{"formula": "orthorhombic YSBr", "sg": "Pmmn", "xc": "LDA+U", "theoretical smallest direct gap [eV]": 2.612}